a shorted capacitor of polar (Pca21) Hf0.5Zr0.5O2 (001) between Mo(110) electrodes (8 cation planes thick, ordered alloy, bcc Mo strained to fit the film, abrupt single-domain model, polarization counted from cubic fluorite, with Ti in place of the metal of the electrode's first plane at its top interface, polarized toward the top interface) was studied in PBEsol on r²SCAN+rVV10 geometries (remark: not checked against measurements; a band edge is near the Fermi level in r2SCAN+rVV10, so carriers may spill into the film), where its E⊥ in the film (normal to the film plane, negative if opposing P) equals -5.5 MV/cm. Within ωB97X-D3(BJ), the pre-reactive complex for the oxidative addition reaction RhCl(CO) + HF → RhHClF(CO) in the gas phase (S = 1) is found to have an entropy minus the summed entropies of the isolated reactants, all at 1 bar and 298 K of -109.8 J/(mol K), a Cl···H separation in the additional bonding contact between the reactants of 2.08 Å, a Mayer bond order (MBO) of the additional Cl–H bond linking the reactants of 0.14, a total Hirshfeld charge of the reactant 1 fragment of 0.04 e and a summed atomic spin populations Σρ_spin of the reactant 1 fragment of 1.96. Within B3LYP-D4/C-PCM, the intermediate in the aqueous cleavage of the Si-N bond of Si(OH)3-NHSi(OH)3 (a cluster model of silicon nitride) by two HF (3 further explicit waters, etchant at 1 mol/L, its parts already together, associative path; at this point: adduct) is found to have a Si–N distance to the leaving group of 2.045 Å, a new Si–F bond length of 1.692 Å and a ∠(new bond, bond to LG) of 179 degrees. gaseous SnH2F2 (name: difluorodihydridotin) was studied in binary-encounter-Bethe (BEB) theory on G0W0 levels//ωB97X-D3(BJ) (remark: not checked against measurements), where its Maxwell-averaged electron ionisation rate coefficient ⟨σv⟩ at Te = 2 eV equals 3.7e-17 m³/s, its Maxwell-averaged electron ionisation rate coefficient ⟨σv⟩ at Te = 3 eV equals 5.2e-16 m³/s, its Maxwell-averaged electron ionisation rate coefficient ⟨σv⟩ at Te = 5 eV equals 5e-15 m³/s and its Maxwell-averaged electron ionisation rate coefficient ⟨σv⟩ at Te = 10 eV equals 3.4e-14 m³/s. Within HSE06 ΔSCF on r²SCAN geometries, the complex formed by hafnium substituting for zirconium and lanthanum substituting for zirconium (HfZr–LaZr) in monoclinic zirconium oxide [P2₁/c, No. 14] (charge -1, atom: O with 2 Zr at 1.98 to 2.09 Å and 1 La at 2.26 Å, 2.3 Å from the defect) (remark: such values missed their lab check) is found to have an oxygen 1s core-electron binding energy minus its value at the same site in the defect-free lattice of -0.51 eV and an O 1s XPS chemical shift vs. the mean of all oxygen sites in the defect-free crystal of -0.76 eV. Within HSE06, the complex formed by silicon substituting for aluminum and a nitrogen-site vacancy (SiAl–VN) in wurtzite aluminum nitride (overall spin moment 1 μB when the defect charge is -1, 0 μB when it is -2, metastable arrangement when it is -1) (remark: one charge is never the lowest (negative U); such barriers missed their lab check, and real ones can be far lower) is found to have a classical thermal barrier for electron capture from the 1D configuration-coordinate model, starting charge state -1 of 0.00 eV and a Marcus barrier for conduction-band electron capture by the -1 charge state of 0.00 eV. SiF₄* on CsCl-structured RuSi(110), Ru/Si-terminated, precovered with 3.1 Cl nm⁻² (slab area 0.97 × 10⁻¹⁴ cm² per cell) was studied in rev-vdW-DF2 (remark: this method missed its lab check on clean surfaces), where its Ead (negative = bound) equals -0.25 eV and its shift in adsorption energy vs. the clean surface (positive if weaker) equals -0.05 eV. The recoil ejection of In from the surface of (110) face of InP with no adsorbed species (6.631 eV recoil of an In lying 0.64 Å below the topmost atom (3 In-P bonds to the surface) at 25° to the outward normal, random open azimuth, 1.47 nm² supercell, 0 K, one trajectory) was studied in r²SCAN molecular dynamics, where its outward z-displacement of In at time 162.27 fs equals 3.50 Å, its outward z-displacement of In at time 199.83 fs equals 4.02 Å and its outward z-displacement of In at time 245.75 fs equals 4.54 Å. Within r²SCAN+rVV10, the band of the bend of OH bonded to Hf (2 modes per cell) at the reacting site before the step Hf-O-H* + Hf(NMe2)4 → Hf-O-Hf(NMe2)3* + HNMe2 (earlier: HfCl4 binds at O-H and loses Cl as HCl, then H2O replaces the grafted group's Cl with OH, releasing HCl (three times)) on α-cristobalite SiO2(101) with 4.9 single silanols per nm² (1.6 nm² cell) (remark: less sure, as it couples to atoms that were held) is found to have a fraction of the band's vibrational character from the assigned motion of 58 %. Within DD-r²SCAN, the complex formed by beryllium substituting for gallium and the hydrogen interstitial (Be_Ga–Hᵢ) in β-gallia [C2/m, No. 12] (lowest-energy configuration for each charge state) (remark: the supercell may bias an open shell's anisotropy; not checked against measurements) is found to have a P_min (q = +1, EF at VBM), lowest principal value of the elastic dipole tensor Pij (P > 0 for expansion) of -9.4 eV, a second-largest principal value of the elastic dipole tensor Pij at q = +1 with the Fermi level at the valence band edge (positive sign for expansion) of -6.2 eV and a highest elastic dipole principal value for the defect with charge +1, Fermi level at the top of the valence band (expansion positive) of -0.2 eV. A Ga atom (bonded to 4 O; 2.71 Å from the defect) at an O vacancy (charge +2; the missing O was bonded to 2 Ga and 1 Zn; nearest metals Ga at 1.8 Å, Zn at 1.9 Å, Ga at 2.7 Å, Ga at 2.7 Å and Ga at 3.4 Å) in a-In–Ga–Zn–O with cation ratio In:Ga:Zn = 2:1:1 was studied in r2SCAN (remark: not checked against measurements; a learned potential made the glass; without the cell's charged background, about 0.2 eV higher per unit of positive charge; with the core hole its sign may differ), where its initial-state Ga 1s core-level binding energy shift relative to the Ga average in the defect-free film equals 0.01 eV and its initial-state chemical shift of the Ga 1s XPS binding energy from the same atom's defect-free value equals -0.02 eV. Within HSE06 ΔSCF, a Si atom (bonded to 4 O at 1.61 to 1.62 Å; 2.6 Å from the defect's centre; 2.7 Å into the amorphous SiO2 from the Si/SiO2 interface at the channel's lower face) at an O vacancy (charge 0; 2.5 Å into the amorphous SiO2 from the Si/SiO2 interface at the channel's lower face) in a stack of HfO2/SiO2 on Si(001) (remark: atoms' shifts narrowly missed their lab check; one small model of the interface; atoms move off their sites; the frozen core made Si's shifts 12% too large in test molecules; includes this model's interface dipole) is found to have a Si 2p CLS vs. the average BE inside defect-free Si of 3.96 eV.